{"compound": "monoclinic HfO2", "system": "Ti–F complex (TiHf–FO), 3-fold Hf-coordinated O site, mean distance 2.08 Å, total magnetic moment 1 μB for q = 0 and 2 μB for q = -1", "method": "HISS", "remark": "the host also self-traps holes; such values missed their lab check", "vertical emission energy for radiative hole capture at charge state -1 [eV]": 4.37, "E_abs for hole photoemission to the valence band from q = 0 (vertical) [eV]": 6.52}
{"compound": "monoclinic ZrO2", "space_group": "P21/c", "system": "N on O's site, on the O site with 3 Zr neighbours at a mean 2.09 Å, net spin 1 μB at charge +4 and 0 μB at charge +3, in a metastable form at charge +3", "method": "DD-r2SCAN", "remark": "it has rearranged away from the named sites; one charge is never the lowest (negative U); the host also self-traps holes; such values missed their lab check", "vertical emission energy for radiative hole capture at charge state +3 [eV]": 0.42, "E_abs for hole photoemission to the valence band from q = +4 (vertical) [eV]": 4.04}
{"compound": "theta-Al2O3", "space_group": "C2/m", "system": "Mg on Al's site, on the Al site with 6 O neighbours at a mean 1.93 Å, net spin 1 μB at charge 0 and 0 μB at charge -1", "method": "r²SCAN", "remark": "depends on the cell's size; such energies were too low in their lab check", "vertical emission energy for recombination of a conduction band electron with the defect in charge state 0 [eV]": 4.93, "E_abs for hole photoemission to the valence band from q = 0 (vertical) [eV]": 0.64}
{"compound": "low quartz (O2Si)", "system": "vacancy–Ge complex (VO–GeSi), total magnetic moment 1 μB for q = +1 and 0 μB for q = 0, metastable configuration at q = 0", "method": "HISS", "remark": "one charge is never the lowest (negative U); such values missed their lab check", "vertical emission energy for recombination of a conduction band electron with the defect in charge state +1 [eV]": 3.09, "vertical optical ionization energy, electron to the conduction band, initial charge state 0 [eV]": 6.28, "vertical emission energy for radiative hole capture at charge state 0 [eV]": 2.70, "E_abs for hole photoemission to the valence band from q = +1 (vertical) [eV]": 5.89}
{"compound": "diamond cubic Si", "space_group": "Fd-3m", "system": "Al on Si's site next to Al on Si's site, net spin 0 μB at charge 0 and 1 μB at charge -1", "method": "HSE06", "remark": "such energies were too low in their lab check", "vertical emission energy for recombination of a conduction band electron with the defect in charge state 0 [eV]": 0.35, "vertical optical ionization energy, electron to the conduction band, initial charge state -1 [eV]": 0.87, "vertical emission energy for radiative hole capture at charge state -1 [eV]": 0.27, "E_abs for hole photoemission to the valence band from q = 0 (vertical) [eV]": 0.79}
{"compound": "C", "space_group": "Fd-3m", "system": "Pd on a lattice site (PdC), μ_tot(q = 0) = 2 μB, μ_tot(q = -1) = 3 μB", "method": "r²SCAN", "remark": "the spin is unsure; such energies were too low in their lab check", "vertical emission energy for recombination of a conduction band electron with the defect in charge state 0 [eV]": 1.18, "vertical optical ionization energy, electron to the conduction band, initial charge state -1 [eV]": 1.55, "vertical emission energy for radiative hole capture at charge state -1 [eV]": 2.80, "E_abs for hole photoemission to the valence band from q = 0 (vertical) [eV]": 3.17}
{"compound": "HfO4Zr", "space_group": "Pc", "system": "vacancy–La complex (VO–LaZr), O position, neighbour shell 1 Hf + 2 Zr averaging 2.11 Å, spin moment 1 μB at q = 0, 0 μB at q = -1", "method": "DD-r2SCAN", "remark": "such values missed their lab check", "vertical emission energy for recombination of a conduction band electron with the defect in charge state 0 [eV]": 0.51, "vertical optical ionization energy, electron to the conduction band, initial charge state -1 [eV]": 2.20}
{"compound": "cubic Y2O3", "space_group": "Ia-3", "system": "Ca on Y's site, on the Y site with 6 O neighbours at a mean 2.28 Å, net spin 2 μB at charge +1 and 1 μB at charge 0", "method": "HSE06", "remark": "the same atoms are lower as another defect; such energies were too low in their lab check", "vertical emission energy for recombination of a conduction band electron with the defect in charge state +1 [eV]": 4.09}
{"compound": "wurtzite AlN", "space_group": "P63mc", "system": "As on Al's site, net spin 1 μB at charge +1 and 0 μB at charge 0", "method": "HSE06", "remark": "one charge is never the lowest (negative U); such energies were too low in their lab check", "vertical emission energy for recombination of a conduction band electron with the defect in charge state +1 [eV]": 1.23, "vertical optical ionization energy, electron to the conduction band, initial charge state 0 [eV]": 4.10, "vertical emission energy for radiative hole capture at charge state 0 [eV]": 1.49, "E_abs for hole photoemission to the valence band from q = +1 (vertical) [eV]": 4.36}
{"compound": "zinc-blende SiGe", "space_group": "F-43m", "system": "vacancy of Ge next to interstitial O, an ordered alloy, net spin 1 μB at charge -1 and 0 μB at charge -2", "method": "HSE06", "remark": "the same atoms are lower as another defect; such energies were too low in their lab check", "vertical emission energy for recombination of a conduction band electron with the defect in charge state -1 [eV]": 0.12, "vertical optical ionization energy, electron to the conduction band, initial charge state -2 [eV]": 0.42, "vertical emission energy for radiative hole capture at charge state -2 [eV]": 0.67, "E_abs for hole photoemission to the valence band from q = -1 (vertical) [eV]": 0.98}
{"compound": "beta-Ga2O3", "space_group": "C2/m", "system": "Ta dopant on a Ga site (TaGa), 6-fold O-coordinated Ga site, mean distance 2.00 Å, total magnetic moment 0 μB for q = +2 and 1 μB for q = +1", "method": "r²SCAN", "remark": "one charge would lose its carrier to a band; the host also self-traps holes; such energies were too low in their lab check", "vertical emission energy for radiative hole capture at charge state +1 [eV]": 2.11}
{"compound": "GaN", "system": "Fe–B complex (FeGa–BGa), μ_tot(q = +1) = 4 μB, μ_tot(q = 0) = 5 μB", "method": "HISS", "remark": "may be a broken-symmetry spin state; such values missed their lab check", "vertical emission energy for recombination of a conduction band electron with the defect in charge state +1 [eV]": 2.21, "E_abs for hole photoemission to the valence band from q = +1 (vertical) [eV]": 1.85}
{"compound": "4H-CSi", "system": "F–Cl complex (F_i–Cl_C), C(h) site, total magnetization 1 μ_B (q = +1) and 0 μ_B (q = 0)", "method": "DD-r2SCAN", "remark": "such values missed their lab check", "vertical emission energy for recombination of a conduction band electron with the defect in charge state +1 [eV]": 0.48, "vertical optical ionization energy, electron to the conduction band, initial charge state 0 [eV]": 1.28, "vertical emission energy for radiative hole capture at charge state 0 [eV]": 2.22, "E_abs for hole photoemission to the valence band from q = +1 (vertical) [eV]": 3.03}
{"compound": "rutile TiO2", "space_group": "P42/mnm", "system": "Ir on Ti's site, net spin 1 μB at charge 0 and 0 μB at charge -1", "method": "HSE06", "remark": "depends on the cell's size; the host also self-traps holes; such energies were too low in their lab check", "vertical emission energy for radiative hole capture at charge state -1 [eV]": 1.21, "E_abs for hole photoemission to the valence band from q = 0 (vertical) [eV]": 2.55}